Simulation summary

CSi2N4 in P2_1/m, no. 11 | DFT (PBEsol) | density: 3.273 g/cm³ | mean distance to the nearest neighbour: 1.576 Å | lattice constant a: 7.194 Å | lattice constant b: 2.757 Å | lattice constant c: 7.288 Å | β of the conventional cell: 119.3 °